Calculated properties

Formula & Space group & System & Method & Remark & Result \\
\hline
Ir2AuB2 & I4/mmm & 197Au Mössbauer spectrum & r2SCAN & - & quadrupole splitting (Au) 1.17 mm/s; field gradient Vzz (Au) 11.1 ×10²¹ V/m²; field gradient's asymmetry (Au) 0.00 \\
PtAu$_{2}$F$_{6}$ & P2$_{1}$/c, no. 14 & - & r²SCAN + spin-orbit coupling & The undoped crystal's own electrons and holes change the coefficient by 10 μV/K or more up to 10¹⁹ per cm³ at 600 K and up to 10²⁰ at 900 K, and the second set's often at heavier doping and lower temperature too. Those values hang on the gap, and on giving electrons and holes the same relaxation time. r2SCAN usually makes a gap too narrow. HSE06 gives these bands a gap of 1.52 eV & undoped Seebeck coefficient (300 K) 35 μV/K \\